Simulation summary

Crystal & Case & Functional & Remark & Result \\
\hline
asymmetric 21.8° grain boundary (1 -5 3)/(1 -17 5) (Σ21) in bcc W & - & PBEsol with spin–orbit coupling + Landauer transport & the same calculation in r2SCAN missed its lab check; may not be converged & area-normalized resistance 1.52 fΩ m²; mean reflection coefficient for electrons arriving from the (1 -5 3) grain 54.0 %; mean reflection coefficient for electrons arriving from the (1 -17 5) grain 55.5 %; G/A (Landauer) 0.3596 ×10¹⁵ S/m² \\
the (305)[010] symmetric tilt grain boundary in C11b WSi2 & - & LAK + Landauer transport & the same calculation in r2SCAN missed its lab check on pure metals' clean boundaries; a lower structure may exist; sensitive to the cell, as the crystal has few channels & area-normalized resistance 13.1 fΩ m²; mean electron reflectivity 65.7 %; G/A (Landauer) 0.05016 ×10¹⁵ S/m² \\
about 10 Å of melt-quenched Ti₃SiN₄ sandwiched between fcc Ir(111) contacts & the lowest in energy of 3 small samples, listed from the bottom up, close-packed rows parallel, the two leads aligned & LAK + Landauer transport & the same calculation in r2SCAN missed its lab check on sharp joins of pure metals; a learned potential made the glass; the film has at least partly crystallized & area-normalized resistance 14.3 fΩ m²; mean electron reflectivity 96.4 %; G/A (Landauer) 0.06738 ×10¹⁵ S/m² \\